First-principles data

Calculations on a Cl atom (bonded to 3 Ru of the surface; one of 3 alike) of reacted GeCl4 (split into ClGe (on Ru) and 3 × Cl (on Ru)) on clean (0001) surface of ruthenium (coverage 0.99 per nm²) with r2SCAN on r2SCAN+rVV10 geometries (remark: other products may be lower) yield a ground-state Bader charge of Cl of -0.46 e, a final-state Bader charge of Cl, including the core-hole charge of -0.02 e, an increase in the adsorbate's Bader electron population with the core hole (an overestimate of the charge transfer) of 0.64 and a full span of initial-state Cl 2p3/2 XPS shifts within the set of like atoms (highest − lowest) of 0.08 eV. Calculations on a Cl atom (bonded to Al) of intact adsorbed AlMe2Cl on amorphous SiO2 surface with Si-CH3 species at an areal density of 4.1 nm⁻² (coverage 0.69 per nm²) with r2SCAN on r2SCAN+rVV10 geometries (remark: one small patch, and a learned potential made the glass) yield a ground-state Bader charge of Cl of -0.83 e, a final-state Bader charge of Cl, including the core-hole charge of 0.00 e and an increase in the adsorbate's Bader electron population with the core hole (an overestimate of the charge transfer) of 0.08.